First-principles data

Crystal, Symmetry, Case, Theory, Remark, Result
Ti4Al5, I4/mmm, "neutral Al vacancy (next to 6 Al and 6 Ti), 27-atom cell, Al-rich", r2SCAN+rVV10, -, formation energy 2.27 eV
Al4CuCo3, "P4/mmm, #123", -, DFT-PBEsol, -, elastic constant C33 241.1 GPa; elastic constant C44 137.8 GPa; Poisson's ratio (Hill average) 0.249; longitudinal speed of sound in a polycrystal 7.116 km/s; transverse speed of sound in a polycrystal 4.115 km/s; elastic Debye temperature 600.1 K
Cd2Zn5S5Se2, R3m, -, PET-OMat-S (machine-learned potential), -, elastic constant C44 22.29 GPa; Poisson's ratio (Hill average) 0.308
Mo3WSSe7, "P3m1, #156", "neutral missing selenium atom (site 2 of 7), calculated in a cell of 36 atoms", DFT-HSE06, -, theoretical widest gap near the Fermi level 1.087 eV; theoretical gap between filled and empty levels 1.087 eV
SrPt3Si2, P6/mmm, -, DFT-HSE06, -, density of states within about 0.4 eV of the Fermi level 0.415 states/eV per atom
RbSb2Se4, "P-1, #2", "arsenic at the selenium position (site 3 of 4), 1 out of 24", DFT-HSE06, doubtful: it includes the strain energy of another functional's geometry, substitution energy 1.88 eV
CuRh3(11-20) slab, "P-6m2, #187", 8.0-Å-thick slab, DFT-HSE06, doubtful: it includes the strain energy of another functional's geometry, surface energy 2.12 J/m²
ZnSe, -, "ruthenium at the zinc position, 1 out of 16", DFT-HSE06, "doubtful: a missing or small moment may come from starting with too little spin, or none", net spin moment of the cell 2 μB; largest spin moment on one atom 1.639 μB
Al3In4P5Sb2, "Cm, #8", "neutral missing aluminum atom (site 3 of 3), vs. pure elements, 42 atoms/cell", optPBE-vdW, doubtful: it includes the strain energy of another functional's geometry, formation energy 2.65 eV
TaNi9Si2, P4/mmm, "neutral Ni vacancy (site 2 of 4), 48-atom cell, from the pure elements", DFT-PBEsol, -, formation energy 1.69 eV
Al3Ti2Hf4C3, "C2/c, #15", "nitrogen at the carbon position (site 2 of 2), 1 out of 6", DFT-PBEsol, -, density of states within about 0.4 eV of the Fermi level 0.357 states/eV per atom
Zn6Pt5Rh, "P2/m, #10", -, DFT-PBEsol, -, density of states within about 0.4 eV of the Fermi level 0.282 states/eV per atom
ZnPdYb, "Pnma, #62", -, PET-OMat-S (machine-learned potential), doubtful: it relaxed to a cell whose proportions differ from the given one's by over 8%, volume 19.1 Å³ per atom
Fe2NbZrAs2, "Pmn2_1, #31", -, PET-OMat-S (machine-learned potential), -, shear modulus (Hill average) 85.16 GPa; Young's modulus (Hill average) 221.6 GPa; highest zone-centre vibration of the computed cell 303.7 cm⁻¹; Poisson's ratio (Hill average) 0.301; longitudinal speed of sound in a polycrystal 5.969 km/s; transverse speed of sound in a polycrystal 3.183 km/s
IrB3(11-20) slab, "P-6m2, #187", 5.8-Å-thick slab, DFT-HSE06, doubtful, work function 5.73 eV
ZnCd2MgTe4, "Pmm2, #25", -, DFT-r2SCAN, -, theoretical widest gap near the Fermi level 1.679 eV; theoretical gap between filled and empty levels 1.679 eV